Simulation summary

compound & symmetry & case & method & remark & density of states at the Fermi level [states/(eV atom)] \\
\hline
cubic Ir & Fm-3m & free-standing (100) slab, 0.19 nm thick,, 1 monolayer & RPBE on rescaled r2SCAN geometries & the relaxation wasn't fully converged; functionals differ widely on its moments & 2.11 \\